substitutional defect (CH3)_Te in an unsupported 2H-MoTe2 monolayer by DFT-HSE06 (remark: the same atoms are lower as another defect; not checked against measurements) => formation energy when neutral (from graphite, H2 gas and solid Te) 2.25 eV
the reaction CH3OH* → CH2OH* + H* on Ir(211) precovered with 1.6 acac per nm², 1.82 nm² cell, acac: acetylacetonate by RPBE//rev-vdW-DF2 (remark: not checked against measurements; the layer has a lower arrangement that the search missed; the search may have missed a lower arrangement of the layer) => reaction energy (each species adsorbed separately) -0.53 eV
N diffusing outward at the Cu(100) surface, adsorbate density 5.1 N nm⁻² (3/cell), subsurface-to-surface path of the weakest-bound atom between its lowest-energy sites, initial depth up to 2.15 Å, remaining adsorbates on the surface by RPBE + harmonic transition-state theory on rescaled rev-vdW-DF2 geometries and vibrations (remark: not checked against measurements) => log10 of the rate constant in s⁻¹ (200 °C) 8.0, log10 of the rate constant in s⁻¹ (300 °C) 8.9, log10 of the rate constant in s⁻¹ (400 °C) 9.5
individual Cr adatom at the Pt(111) B-step with triangular microfacets by r²SCAN+rVV10 (remark: this method missed its lab check on barriers; the slab's magnetism may be an artefact) => hopping barrier on the upper terrace 0.162 eV, hopping barrier along the step's foot 0.428 eV, barrier for descending the step by a hop, from its upper edge 0.550 eV, Ehrlich-Schwoebel barrier by a hop (descent saddle less terrace saddle) 0.452 eV, barrier for descending the step by exchange, from its upper edge 0.498 eV, Ehrlich-Schwoebel barrier by exchange (descent saddle less terrace saddle) 0.399 eV
polar orthorhombic (Pca21) ZrO2 with Ga on 6.25% of the cation sites and compensating vacancies on 1.56% of the O sites, (111) film at 0% biaxial strain, one quasi-random Zr30Ga2O63 cell, uniform polarization reversal with the polar and spacer layers swapping roles by DFT (LDA) (remark: not checked against measurements) => switching barrier 29.2 meV per formula unit, energy of the reversed state relative to the start, with the dopants left in place 24.5 meV per formula unit, spontaneous polarization (half the charge switched along c) 44.7 μC/cm²
zinc-blende ZnSe, H interstitial (H_i), total magnetization (μB): 0 for q = +1, 1 for q = 0 by DD-r²SCAN (remark: one charge is never the lowest (negative U)) => transition level above valence band (+1/0) 2.30 eV, transition level below conduction band (+1/0) 0.51 eV
amorphous indium gallium oxide with an atomic In:Ga ratio of 1:1, O atom (neighbours Ga at 1.84 Å (which has 4 O), Ga at 1.84 Å (4 O), In at 2.16 Å (6 O); 3.86 Å from the defect) at an O vacancy (charge 0; the missing O was bonded to 1 In and 2 Ga; nearest metals Ga at 1.4 Å, In at 1.9 Å, Ga at 2.2 Å, In at 3.6 Å and Ga at 3.7 Å), broadening width 1 eV, energies corrected to reproduce the experimental peak in ZnO by r²SCAN with half a core hole (remark: such values missed their lab check; a learned potential made the glass) => onset of the O K-edge absorption (where the cross-section reaches 0.25 Mb) 532.23 eV, centroid of the O K-edge absorption (over 528 to 548 eV) 539.39 eV, peak energy of the O K-edge absorption (1st of 4 peaks) 534.0 eV, peak energy of the O K-edge absorption (2nd of 4 peaks) 537.5 eV, peak energy of the O K-edge absorption (3rd of 4 peaks) 541.8 eV, peak energy of the O K-edge absorption (4th of 4 peaks) 546.2 eV
diamond cubic silicon (Fd-3m, #227), Co interstitial (Co_i), q = +1, spin state 2S = 2 by DFT-PBEsol (remark: sensitive to a small gap between the defect's levels) => on-site force constant of Co (in any direction) 3.7 eV/Å²
In-Ga-Zn oxide (amorphous, 4:1:1 metal atomic ratio), O atom (bonded to 2 In and 2 Zn; 3.13 Å from the defect) at interstitial H (charge -1; as a hydroxyl; nearest metals In at 2.6 Å, In at 2.7 Å, In at 2.8 Å, Zn at 3.2 Å and In at 3.2 Å) by DFT-r2SCAN (remark: such values missed their lab check; a learned potential made the glass; it may ionize in a larger cell; metals trap two of the electrons, and in HSE06 such forms are almost never as stable as charge +1) => quadrupole coupling C_Q of ¹⁷O -2.41 MHz, field-gradient asymmetry η 0.81
zinc-blende indium phosphide (F-43m, #216), antisite In on the P sublattice (In_P), Q = -1, S = 1/2, point group ~Cs by r²SCAN on HSE06 geometries => net spin on all the In atoms 0.62 electrons, net spin on all the P atoms 0.38 electrons
reaction of GaF2(H2O)–OGa(OH)2(H2O) (model compound for Ga2O3) with HF and the H3O⁺ ion that cleaves the Ga–O linkage in water, 3 extra explicit H2O, [etchant] = 1 M (pre-associated), not the lowest path found, metal first coordinates the incoming group by PBE0-D3(BJ)/SMD//B3LYP-D4 (remark: this method missed its lab check; the metal has fewer neighbors than in many solids, so may react far more easily than its film; the metal may hold too few waters; ωB97M-V's barriers on metals are below measured ones; forms with a further bridge, which can be much lower, were left out) => Gibbs energy barrier at 25 °C (largest rise from the reactants or any minimum reached first) 36.4 kJ/mol
amorphous Ga-Zn oxide (Ga:Zn = 2:1), Ga atom (bonded to 4 O; 3.00 Å from the defect) at interstitial H (charge +1; as a hydroxyl; nearest metals Ga at 2.4 Å, Zn at 2.5 Å, Zn at 2.6 Å, Ga at 2.7 Å and Ga at 3.0 Å) by DFT-r2SCAN (remark: such values missed their lab check; a learned potential made the glass; includes a lasting rearrangement of the glass) => quadrupole coupling C_Q of ⁷¹Ga -6.7 MHz, field-gradient asymmetry η 0.78